Computed values

SrFeOS (space group P2₁/m); r2SCAN; C11: 144 GPa; C12: 89.1 GPa; C13: 21.7 GPa; C22: 140 GPa; C23: 32.8 GPa; C33: 134 GPa
C₅H₁₄AsF₃O₂P₂ (space group P-1); r²SCAN+rVV10; C24: 2.7 GPa; C25: 0.2 GPa; C26: 1.4 GPa; C34: 0.9 GPa; C35: -1.4 GPa; C36: 1.0 GPa
BaV₂(P₂O₇)₂ (space group C2/c); r²SCAN+U; C44: 30.1 GPa; C55: 46.8 GPa; C66: 53.8 GPa; C15: 3.8 GPa; C25: 17.7 GPa; C35: 12.3 GPa
barium vanadium oxide (BaV₂O₅) (space group Pmmn); r²SCAN+U; C44: 35.3 GPa; C55: 55.2 GPa; C66: 76.0 GPa
rhodium iridium telluride (RhIrTe₄) (space group P2/m); r²SCAN+rVV10; C44: 29.6 GPa; C55: 25.2 GPa; C66: 25.0 GPa; C15: 0.5 GPa; C25: -11.2 GPa; C35: 12.1 GPa
NiPdGaF6 (space group C2/c); r²SCAN+U; C44: 13.0 GPa; C55: 12.1 GPa; C66: 25.0 GPa; C15: 7.0 GPa; C25: -2.1 GPa; C35: 5.5 GPa
Y4RhTeSe2 (space group P2/m); r²SCAN+rVV10; C11: 111 GPa; C12: 44.8 GPa; C13: 50.9 GPa; C22: 122 GPa; C23: 50.9 GPa; C33: 106 GPa
Mg₂PdPt₅ intermetallic (space group Pbam); r2SCAN; C44: 99.7 GPa; C55: 98.7 GPa; C66: 48.7 GPa
Ba₂TiSeS₃ (space group Immm); r²SCAN+rVV10; C11: 110 GPa; C12: 34.0 GPa; C13: 40.7 GPa; C22: 111 GPa; C23: 31.0 GPa; C33: 117 GPa
Zn₂GeSiN₄ (space group I-4); r2SCAN; C11: 300 GPa; C12: 144 GPa; C13: 161 GPa; C33: 287 GPa; C44: 165 GPa; C66: 152 GPa
TiNbO4 (space group P-1); r²SCAN+U; C24: 2.9 GPa; C25: 11.2 GPa; C26: -41.6 GPa; C34: 8.2 GPa; C35: 15.6 GPa; C36: 2.2 GPa
Cu₃Mn₂F₁₂·12H₂O (space group P-1); r²SCAN+U; C45: -0.9 GPa; C46: 1.0 GPa; C56: -0.2 GPa
C₄H₁₀O (space group P1); r²SCAN+rVV10; C24: -5.1 GPa; C25: -1.2 GPa; C26: 1.8 GPa; C34: -2.5 GPa; C35: -0.5 GPa; C36: 0.3 GPa
YIrGa4 (space group Cmcm); r2SCAN; C44: 39.8 GPa; C55: 65.7 GPa; C66: 38.4 GPa
TaNb₂W intermetallic (space group P2/m); r2SCAN; C44: 47.4 GPa; C55: 61.1 GPa; C66: 66.6 GPa; C15: -1.4 GPa; C25: 18.9 GPa; C35: -11.2 GPa
MgIn₂Se₂S₂ (space group R-3m); r²SCAN+rVV10; C11: 79.0 GPa; C12: 32.5 GPa; C13: 14.9 GPa; C33: 48.8 GPa; C44: 10.2 GPa; C14: -2.9 GPa